[HSE06] m-HfO₂, S at the O position next to Ta at the Hf position, charge 0, spin 1/2, on the O site with 3 Hf at a mean 2.08 Å, about C1 symmetry, nucleus: Ta with 6 O at 2.08 to 2.21 Å and 1 S at 2.32 Å, part of the defect and with the most spin: Voronoi spin population of the atom = 0.666 electrons, s-projected spin magnetization within the atom's PAW sphere = 0.085 electrons, spin-up minus spin-down p occupation in the atom's PAW sphere = 0.002 electrons, Nd↑ − Nd↓ in the atom's PAW sphere = 0.647 electrons
[r²SCAN on HSE06 geometries] 4H-SiC [P6₃mc, No. 186], Ag at the Si position, 4H polytype, charge +1, spin 1, on the hexagonal site of Si, about C1 symmetry, nucleus: Si with 4 C at 1.86 to 1.89 Å, 1.86 Å from the atom with the most spin: Voronoi spin population of the atom = 0.005 electrons
[r²SCAN on HSE06 geometries] HfZrO4 [Pc], W on Hf's site, polar orthorhombic phase, Hf and Zr in alternate (001) planes, charge -1, spin 3/2, about C1 symmetry, nucleus: Hf with 7 O at 2.04 to 2.24 Å, 3.42 Å from the atom with the most spin: Voronoi spin population of the atom = 0.007 electrons
[PBEsol on HSE06 geometries] wurtzite AlN, Sc at the Al position next to Ti at the Al position, charge 0, spin 1/2, about Cs symmetry, nucleus: Ti with 4 N at 1.96 to 2.04 Å, part of the defect and with the most spin: Voronoi spin population of the atom = 0.713 electrons
[r²SCAN on HSE06 geometries] zinc-blende SiGe [F-43m], Ga on Si's site next to a vacancy of Si, an ordered alloy, charge 0, spin 1/2, about C1 symmetry, nucleus: Ge with 2 Si at 2.43 to 2.45 Å and 1 Ga at 2.56 Å, 3.63 Å from the atom with the most spin: Voronoi spin population of the atom = 0.045 electrons
[DD-PBE0 on HSE06 geometries] monoclinic ZrO₂, Al at the Zr position next to Ta at the Zr position, charge -1, spin 1/2, about C1 symmetry, nucleus: Ta with 7 O at 2.02 to 2.23 Å, part of the defect and with the most spin: Voronoi spin population of the atom = 0.582 electrons
[r²SCAN on HSE06 geometries] diamond cubic Si [Fd-3m, No. 227], Ca interstitial defect, charge 0, spin 1, about C3v symmetry, nucleus: Si with 4 Si at 2.36 Å, 7.07 Å from the atom with the most spin, mean of 6 alike (remark: probably depends on the cell's size): Voronoi spin population of the atom = 0.005 electrons
[DD-PBE0 on HSE06 geometries] Ge-I, In–vacancy pair, at the measured lattice, charge 0, spin 1/2, about C2h symmetry, nucleus: Ge with 4 Ge at 2.45 to 2.46 Å, 8.22 Å from the atom with the most spin, mean of 2 alike (remark: probably depends on the cell's size; sensitive to the k-mesh): Voronoi spin population of the atom = 0.005 electrons
[r²SCAN on HSE06 geometries] β-Si₃N₄, Sc at the Si position, charge 0, spin 1/2, about Cs symmetry, nucleus: Si with 4 N at 1.73 to 1.75 Å, 3.33 Å from the atom with the most spin, mean of 4 alike: Voronoi spin population of the atom = 0.000 electrons